Formula; Theory; Remark; Energy barrier for migration along [1-20] of the pair formed by Ti on a W site and a W vacancy [eV]; Energy barrier for Ti interstitial or interstitialcy migration along [001] [eV]
Ti diffusion along the Σ5 (210)[001] symmetric tilt grain boundary in bcc W; DFT-PBEsol; the same calculation in r2SCAN missed its lab check; 3.68; 0.51